[DFT-r2SCAN] amorphous InGaZnO4 of low density (5.24 g/cm³), Ga atom (bonded to 4 O; 3.63 Å from the defect) at an O vacancy holding one H (charge +1; as H on metal; the missing O was bonded to 2 In, 1 Ga and 1 Zn; nearest metals Ga at 1.8 Å, Zn at 2.0 Å, In at 2.5 Å, In at 3.1 Å and In at 3.7 Å) (remark: such values missed their lab check; a learned potential made the glass; the sign means little, as η is near 1): ⁷¹Ga NMR quadrupolar coupling parameter C_Q = -14.0 MHz, electric field gradient asymmetry parameter = 0.99